First-principles data

MoSeBr [F-43m]
functional: mBJ
calculated band gap in mBJ: 1.24 eV